Simulation summary

- Ga₄BaO₇ (space group Pmn2₁, #31), +0.5% (001) biaxial strain: SevenNet-l3i5 (machine-learned potential) volume per atom 15.2 A^3/atom